compound; case; method; remark; lower bound on the base-10 logarithm of the uptake rate on Ru(0001) relative to SiOCH at 150 °C; upper limit of the log10 uptake-rate ratio Ru(0001)/SiOCH at 150 °C
uncovered Ru(0001) compared with a SiOCH surrogate, methylated amorphous SiO2 carrying 2.8 Si-bound CH3 and 1.4 OH per nm²; "initial uptake of bis(ethylcyclopentadienyl)ruthenium after the inhibitor chlorotrimethylsilane (100 Pa; a full layer wherever it stays), precursor at 10 Pa"; transition-state theory on r²SCAN+rVV10 (no better than guessing on published processes); "this method missed its lab check on sticking probabilities; first steps on ideal surfaces, not a film's selectivity; one patch of a glass that a learned potential made; the limits are for a further step that takes 1 s or no time; the slab may have a lower form; this approach missed its lab check on selectivity; uptake on Ru(0001) may be too high; uptake on SiOCH may be too high"; 18.8; 22.8